In experiments on AlAs (F-43m), the smallest direct gap is 3.13 eV. We ran GW (G₀W₀@LDA) on wurtzite AlAs [P63mc] and found that its calculated smallest direct gap is 2.185 eV.

We ran DFT (PBE) on a sheet of HgCl2 and found that its calculated smallest direct gap is 2.434 eV.

When ZnSe (F-43m) is measured, the band gap is 2.7 eV (p-type). We ran HSE06@PBE on 4H-ZnSe [P63mc] and found that its calculated smallest direct gap is 2.329 eV.

When Rb2SnCl6 [Fm-3m] (in the Rb2SnBr6 lattice) is calculated with r2SCAN+rVV10, the calculated smallest direct gap is 3.243 eV.